DFT results

compound, case, functional, remark, electronic contribution to the mean static polarizability [Å³]
gaseous POBr2, name: dibromooxophosphorus, ωB97M-V without VV10//ωB97X-D3(BJ), not checked against measurements, 11.0
gaseous GeH2Br2, name: dibromogermane, ωB97M-V without VV10//ωB97X-D3(BJ), not checked against measurements, 11.1